Computed values

With r2SCAN+D3(BJ), we obtain for Ti2SnPtS8 [P2/m] (-1% biaxial strain in the (001) plane) a first-shell Sn bond distance (max.) of 2.557 Å and a perpendicular strain ε⊥ along the (001) normal of 0.861 %.

With r2SCAN, we obtain for Sn4Ge2Se3Te3 [P2/m, no. 10] (-1% (001) biaxial strain) a first-shell Sn bond distance (max.) of 3.164 Å and a perpendicular strain ε⊥ along the (001) normal of 0.925 %.

With r2SCAN, we obtain for Sn [Cmcm] a first-shell Sn bond distance (max.) of 2.875 Å.

With r2SCAN, we obtain for Sn3Si6C [Imm2, no. 44] (-0.5% (001) biaxial strain) a first-shell Sn bond distance (max.) of 2.562 Å and a perpendicular strain ε⊥ along the (001) normal of 0.417 %.

With r2SCAN, we obtain for Cu5Sn [Cmmm, no. 65] (under 16 GPa) a first-shell Sn bond distance (max.) of 2.623 Å and a ΔV/V0 of -8.795 %.

Calculations on lead metastannate [C2/m, no. 12] (+0.75% (001) biaxial strain) with r2SCAN+rVV10 yield a first-shell Sn bond distance (max.) of 2.177 Å and a perpendicular strain ε⊥ along the (001) normal of -0.542 %.

With r2SCAN, we obtain for Sn2Pb2SeTe3 [Cmmm, no. 65] a first-shell Sn bond distance (max.) of 3.252 Å.

Calculations on Sn5STe4 [Imm2, no. 44] (+3% (100) biaxial strain) with r2SCAN yield a first-shell Sn bond distance (max.) of 3.780 Å and a perpendicular strain ε⊥ along the (100) normal of -1.623 %.

Calculations on Y3Co2Sn3 [C2/m, no. 12] (-1.5% (001) biaxial strain) with r2SCAN yield a first-shell Sn bond distance (max.) of 3.438 Å and a perpendicular strain ε⊥ along the (001) normal of 1.131 %.

With rev-vdW-DF2, we obtain for SnS [Imm2] a first-shell Sn bond distance (max.) of 2.918 Å.

With PBEsol, we obtain for AuAg4CuSn4 [Pm] (at 1 GPa) a first-shell Sn bond distance (max.) of 3.246 Å and a ΔV/V0 of -1.189 %.

With r2SCAN, we obtain for HfSn3O8 [P2, no. 3] (under 12 GPa) a first-shell Sn bond distance (max.) of 2.093 Å and a ΔV/V0 of -5.436 %.

Calculations on Cu2SnGeO6 [Pmm2, no. 25] (-0.5% (001) biaxial strain) with r2SCAN+D3(BJ) yield a first-shell Sn bond distance (max.) of 1.982 Å and a perpendicular strain ε⊥ along the (001) normal of 0.393 %.

Calculations on eta-AuSn4 [Ccce, no. 68] (+2% [010] uniaxial strain) with r2SCAN yield a first-shell Sn bond distance (max.) of 3.090 Å and a mean transverse strain ε_trans of -0.604 %.

With r2SCAN, we obtain for La4NiPt3Sn2 [Cm] (+1% biaxial strain in the (010) plane) a first-shell Sn bond distance (max.) of 2.971 Å and a perpendicular strain ε⊥ along the (010) normal of -1.266 %.

With r2SCAN, we obtain for SnPtS2Te2 [Imm2] (-1% uniaxial strain along [010]) a first-shell Sn bond distance (max.) of 2.904 Å and a mean transverse strain ε_trans of 0.256 %.